DFT results

* amorphous In35.2Si2.4Zn2.4O60: r2SCAN+rVV10 (remark: a learned potential made the glass) harmonic c_V at 100 K 0.170 kJ/(kg K), harmonic c_V at 150 K 0.246 kJ/(kg K), harmonic c_V at 200 K 0.303 kJ/(kg K), harmonic c_V at 250 K 0.344 kJ/(kg K), harmonic c_V at 300 K 0.374 kJ/(kg K), harmonic c_V at 400 K 0.411 kJ/(kg K)